Simulation summary

formula; symmetry; theory; remark; bulk modulus K [GPa]
Ca3Pd4Sn2; C2/m; SevenNet-l3i5 (machine-learned potential); -; 63
Ta8B3P; P422; PET-MAD-S 1.6 (machine-learned potential); -; 216
MnMoV2; #216; GGA-PBEsol; -; 249
Fe5Cr2; #139; MEAM (force field); -; 177
In2Ga2BAs5; I-4m2; PET-MAD-S 1.6+D3(BJ) (machine-learned potential); -; 71
Pd3Y2Mg; #123; GGA-PBEsol; -; 100
MgHf2Ni4Al; P-3m1; SevenNet-l3i5 (machine-learned potential); -; 153
Co2WVGe2; #31; MACE-MPA-0 (machine-learned potential); -; 220
V3Te; #223; WC; -; 188
AuPd8Fe2; #12; EAM (force field); -; 189
Mn2Pt6Ni; Fmmm; PET-OMat-S (machine-learned potential); not the ground state; 160
NaIrS2; P-3m1; GGA-PBEsol; -; 78
AgSc3Cd2; #123; r²SCAN; -; 78
Sn4CuCo; #166; SevenNet-l3i5 (machine-learned potential); -; 70
PdPt3Ge2; Pmc21; MACE-MPA-0 (machine-learned potential); doubtful: it relaxed to a cell whose proportions differ from the given one's by over 8%; 164
Rh2Mn3Se8; #12; MACE-MPA-0 (machine-learned potential); not the ground state; 39
TiFeCoSn; F-43m; GGA-PBEsol; -; 194
Sr2BaTeS2; #9; HSE; -; 41
TaSi3Ge4; #215; PET-OMat-S (machine-learned potential); -; 68
BiAgPd3Ni3; #38; GGA-PBEsol; -; 167
Zn2Au2Sr; #129; PET-OMat-S (machine-learned potential); -; 62
Sc6AsS5; #12; GGA-PBEsol; -; 106
Ni7Co; #225; PET-OMat-S (machine-learned potential); -; 195
Al2AsSb; #122; GAM; -; 52